{"compound": "Cm₂Cl₃", "space_group": "C2/m", "method": "r2SCAN+rVV10", "total magnetic moment [μB per formula unit]": 0.00}